Calculated properties

| Crystal | Space group | Case | Theory | Remark | Surface energy [J/m²] |
|---|---|---|---|---|---|
| orthorhombic In4GaP4As | Imm2, #44 | (100)-oriented surface, t_film = 4.1 Å | r2SCAN meta-GGA | - | 0.57 |
| vacancy-ordered double perovskite Rb2ZrCl6 | Fm-3m, #225 | (111)-oriented surface, t_film = 17.5 Å | HSE06 hybrid DFT | - | 0.05 |
| tetragonal Mg2ZrRh | I4/mmm, #139 | (100)-oriented surface, t_film = 6.4 Å | r2SCAN meta-GGA | - | 1.31 |
| Pd3Bi | Pmma | (100) surface, 16.4 Å film | MACE-MPA-0 (machine-learned potential) | - | 0.90 |
| tetragonal FeCoPt | I4mm, #107 | (110)-oriented surface, t_film = 3.8 Å | PBEsol+SOC | - | 2.44 |
| elpasolite-type Cs2NaAlF6 | - | (110)-oriented surface, t_film = 6.1 Å | DFT (PBEsol) | - | 0.36 |
| Ba3Ag4Sn2 | C2/m | (001) surface, 9.3 Å film | r²SCAN+SOC | doubtful: it includes the strain energy of another functional's geometry | 0.50 |
| trigonal NiCu2 | P-3m1, #164 | (0001)-oriented surface, t_film = 12.2 Å | HSE06 hybrid DFT | doubtful: it includes the strain energy of another functional's geometry | 1.37 |